Computed values

| Compound | Space group | System | Theory | Partial charge on beryllium from Bader analysis [e] | Atomic magnetic moment of beryllium [Bohr magnetons] | Relaxation volume [Å³] | Nearest Be–C separation [Å] |
|---|---|---|---|---|---|---|---|
| trigonal CW2 | P-31m | Be_W | r²SCAN | 1.58 | 0 | -4.1 | 1.98 |